DFT results

Calculations on Pd7Au2 (space group C2/m, no. 12) with DFT (r2SCAN) yield a bulk modulus B of 177 GPa. With DFT (r2SCAN), we obtain for FeNi6 (100) (space group I4/mmm, no. 139) (slab thickness = 6.1 Å) a net magnetic moment μ of 1.10 Bohr magnetons per atom. With DFT-PBEsol, we obtain for ordered Zn0.5Cd0.25Hg0.25Te0.5Se0.5 (space group C2, no. 5) a V/N of 28.1 Å3/atom. Calculations on WPt12 (001) (space group Im-3, no. 204) (slab thickness = 3.7 Å) with DFT (r2SCAN) yield a nearest-neighbor distance averaged over all atoms of 2.583 Å, a film thickness measured between the outermost atomic centers of 2.595 Å and a shortest interatomic distance of 2.535 Å.